SiHBr (C2/m) | r2SCAN+rVV10 | volume: 21.5 Å³/atom
LiGa(CN₂)₂ (C222, orthorhombic) | HSE06 hybrid DFT | computed band gap: 4.85 eV
RbAsSe₂ (P-1, triclinic) | evGW0 from r2SCAN | least direct gap by evGW0: 2.99 eV
V₃Re₃OsSi (R-3m, rhombohedral) | DFT (PBEsol) | volume: 13.3 Å³/atom
caesium tellurite (P-3m1, trigonal) | r2SCAN meta-GGA | density: 4.55 g/cm³ | energy above competing phases: -118 meV/atom | cohesive energy: 3.64 eV/atom
AgAuAl2Te4 (I-4) | mBJ | computed band gap in mBJ: 1.50 eV
ordered SnSe₀.₅S₀.₅ (P2₁/m, monoclinic) | rev-vdW-DF2 | density: 5.56 g/cm³ | energy above competing phases: 6 meV/atom
PbSi₂O₆ (C2, monoclinic) | r2SCAN meta-GGA | electronic permittivity: 3.17 | lowest optical vibration at Γ: 117 cm⁻¹ | highest vibration at Γ, with the longitudinal shift: 1145 cm⁻¹